Simulation summary

Nb₃B₄ (Immm); r2SCAN, from the optical spectrum; plasma energy of the free electrons 5.84 eV
Fe₁₃Co₃ (P4/mmm); r2SCAN, from the optical spectrum; plasma energy of the free electrons 5.93 eV
MgNbPd₆ (Fm-3m); r2SCAN, from the optical spectrum; plasma energy of the free electrons 4.06 eV
Cu₃In (P6₃/mmc), wavelength: 633, thickness: 10; PBEsol, from the optical spectrum; plasma energy of the free electrons 8.27 eV
Y₃AlN₂ (P6₃/mmc); r2SCAN, from the optical spectrum; plasma energy of the free electrons 3.67 eV
ScIrSi (Pnma); r2SCAN+rVV10, from the optical spectrum; plasma energy of the free electrons 1.93 eV
SrBiMn₂O₆ (I4mm); r2SCAN+rVV10, from the optical spectrum; plasma energy of the free electrons 3.31 eV
NbW₄ (C2/m); r2SCAN, from the optical spectrum; plasma energy of the free electrons 7.09 eV
CaNiGe₂ (Cmcm); r2SCAN, from the optical spectrum; plasma energy of the free electrons 4.90 eV
Y₃Ni₄Ga₄ (Immm); r2SCAN, from the optical spectrum; plasma energy of the free electrons 3.99 eV
Y₂Co₂In (Cmmm); r2SCAN, from the optical spectrum; plasma energy of the free electrons 3.06 eV
Li₂Pd₃B (P4₃32); r2SCAN, from the optical spectrum; plasma energy of the free electrons 2.82 eV
Ca₃Ni₃Al (Cmcm); r2SCAN, from the optical spectrum; plasma energy of the free electrons 3.30 eV
Zr5Sb3S (P63/mcm); r2SCAN, from the optical spectrum; plasma energy of the free electrons 2.83 eV
TiNiZn₃ (Pm-3m); r2SCAN, from the optical spectrum; plasma energy of the free electrons 2.84 eV
ZrMoAl (Cmcm); r2SCAN, from the optical spectrum; plasma energy of the free electrons 3.25 eV